Computed values

Calculations on scandium tantalate (ScTaO4) (#13) (at 10 GPa) with RPBE (remark: doubtful: it includes the strain energy of another functional's geometry) yield an enthalpy relative to the P-4m2 phase of -107.3 meV atom⁻¹.

With SCAN, we obtain for delta2-molybdenum mononitride a D(E) averaged from about 0.2 eV below to about 0.2 eV above E_F of 0.442 states/eV per atom.